First-principles data

formula  space group  case  functional  result
ZnBe₃O₄  I4̄2m  Sᵢ center  r2SCAN  binding energy of one added S atom -6.40 eV; volume that one added S atom takes up 23.2 Å³; change of the cell's net moment with one S atom added 0.00 μB
LiSiF₅(111̄) surface  C2/c  -  r2SCAN+rVV10  surface energy 0.3 J/m2
Pb₁₆Zn₄Ti₄Nb₇SbO₄₈(001) surface  Cm  -  r2SCAN  surface energy 0.8 J/m2
K2Cd3GeP4  P-3m1  -  r2SCAN  formation energy -0.4 eV/atom